First-principles data

| Compound | System | Method | Remark | ⁷¹Ga quadrupole coupling constant (C_Q) [MHz] | Quadrupole asymmetry parameter η |
|---|---|---|---|---|---|
| a-InGaZnO₄ cooled at a rate of 270 × 10¹² K/s | Ga atom (neighbours O at 1.78, 1.84, 1.92 and 1.93 Å; nearest metal Ga at 2.73 Å; 2.01 Å from the defect) at an O vacancy (charge +2; the missing O was bonded to 1 Ga and 2 Zn; nearest metals Ga at 2.0 Å, Ga at 3.0 Å, Zn at 3.0 Å, Zn at 3.0 Å and Ga at 3.1 Å) | r²SCAN | such values missed their lab check; a learned potential made the glass; includes a lasting rearrangement of the glass | 27.2 | 0.68 |